First-principles data

CsTaW3Te2S6 (P-6m2) / r2SCAN+rVV10 / net moment 0.00 μB/atom
Ni6GaGe2Sb (P3m1, #156) / r2SCAN / net moment 0.00 μB/atom
ScSnO2 (scandium tin oxide) (R-3m, #166) / r2SCAN / net moment 0.00 μB/atom
Cu3AuO4 (copper gold oxide) (P-6m2, #187) / r2SCAN / net moment 0.45 μB/atom
Hg4Zn3BeSe8 (mercury zinc beryllium selenide) (P-4, #81) / r2SCAN+rVV10 / net moment 0.00 μB/atom
Na2ZnNiO4 (sodium zinc nickel oxide) (P2/c, #13) / r2SCAN+U / net moment 0.00 μB/atom
Ir-Ag-Au-Zn compound IrAg12Au7Zn8 (R3m, #160) / r2SCAN / net moment 0.00 μB/atom
PdSnSi22O48 (C2/m, #12) / r2SCAN0 / net moment 0.00 μB/atom
PdGe23N32 (R-3m, #166) / r2SCANh / net moment 0.00 μB/atom
BaPdPtGe2 (barium palladium platinum germanide) (I-4m2, #119) / revTPSS / net moment 0.00 μB/atom
Ni3Sn-type LaAl3 (P63/mmc) / r2SCAN / net moment 0.00 μB/atom
Ca7Cu8NiO16 (calcium copper nickel oxide) (Fmm2, #42) / r2SCAN+U / net moment 0.00 μB/atom